Computed values

Compound & Case & Functional & Remark & ΔE_des of the etch product [eV] \\
\hline
β-ZrF4(100) + 1 ZrF4 unit & reaction Zr(N2H4)2* + 4 F* → ZrF4(N2H4)2(g) at the added Zr atom (originally bonded to 6 F), surface area of 1.54 nm² per cell & RPBE//r2SCAN+rVV10 & not checked against measurements; a state may be metastable & 0.20 \\
fluorinated alpha-Al2O3(0001), 10.2 F/nm² & reaction Al(OCH3)* + 2 F* → Al vacancy + AlF2(OCH3)(g) at a top Al atom (originally bonded to 3 F and 3 O), for a reconstructed variant of the surface, lateral cell area 1.37 nm² & RPBE//r2SCAN+rVV10 & not checked against measurements; the surface has many rebuilt forms, and lower ones may exist & 3.45 \\
ZnF2(110) with one added ZnF2 unit & reaction Zn(OCH3)* + F* → ZnF(OCH3)(g) at the added Zn atom (originally bonded to 5 F), 1.65 nm² cell & rev-vdW-DF2//r2SCAN+rVV10 & not checked against measurements & 2.08 \\
α-AlF3(01-12) with a single AlF3 ad-unit & reaction Al(OH)* + 2 F* → AlF2(OH)(g) at the added Al atom (originally bonded to 5 F), surface area of 1.92 nm² per cell & r2SCAN+rVV10 & not checked against measurements & 3.88 \\